Calculated properties

clean (100)-oriented TiN surface, reaction [C8H17O3P]H* + MoCl5 → [C8H17O3P]MoCl4* + HCl at a full inhibitor layer of octylphosphonic acid (bound by OctPO3H2 → PC8H18O3* + ½ H2; 5.0 per nm²), less one molecule per cell,, 1.78 nm² periodic slab model by r2SCAN+rVV10 (remark: not checked against measurements) -> ΔE_r for forming the adsorbed products from the non-interacting reactants -1.20 eV
bare Ru(0001), reaction [C4H9Si]H* + Hf(NMe2)4 → [C4H9Si]Hf(NMe2)3* + HNMe2 (Hf(NMe2)4 = tetrakis(dimethylamido)hafnium) at a full inhibitor layer of butylsilane (bound by SiH3(nBu) → SiC4H10* + H2; 6.3 per nm²), 1.57 nm² cell, gas at 10 Pa by transition-state theory on r2SCAN+rVV10 (remark: not checked against measurements; from a constrained structure, not a true saddle; the final products' energy is unknown; the reference layer relaxed to a lower form; with estimated vibrations) -> lg(r_net / s⁻¹) per site, competing pathways excluded, T = 150 °C -133.2, lg(r_net / s⁻¹) per site, competing pathways excluded, T = 250 °C -109.0, lg(r_net / s⁻¹) per site, competing pathways excluded, T = 350 °C -92.6
wurtzite CoO(0001) with 5.7 bridging OH per nm² (a model of cobalt's native oxide), carrying the product of Ru(dmbd)(CO)3 → Ru(dmbd)(CO)2* + CO, H2 adsorbed, 1.40 nm² periodic slab model by transition-state theory on HSE06-D3(BJ)//r2SCAN+rVV10 (remark: not checked against measurements) -> k_B T² d ln k_des/dT for molecular desorption at 250 °C 0.04 eV, log10 of the rate coefficient for molecular desorption in s⁻¹ at 150 °C 12.6, log10 of the rate coefficient for molecular desorption in s⁻¹ at 250 °C 12.7, log10 of the rate coefficient for molecular desorption in s⁻¹ at 350 °C 12.7, log10 of the rate coefficient for molecular desorption in s⁻¹ at 450 °C 12.8
a-HfO2 (6.7 OH/nm²), reaction [C6H6N]* + InMe3 → Me* + [C6H6N]InMe2 (InMe3 = trimethylindium) at a full inhibitor layer of aniline (bound by aniline + OH* → C6H6N* + H2O; 4.2 per nm²), less one molecule per cell,, at a gas pressure of 10 Pa, in a 1.19 nm² simulation cell by transition-state theory on r2SCAN+rVV10 (remark: not checked against measurements; from a constrained structure, not a true saddle; one patch of a glass that a learned potential made; the products lie above the transition state; with estimated vibrations) -> log10 of the frequency factor for reaction of the adsorbed molecule in s⁻¹ at 250 °C 9.6, log10 of the forward rate constant from the adsorbed state (s⁻¹) at 250 °C 0.1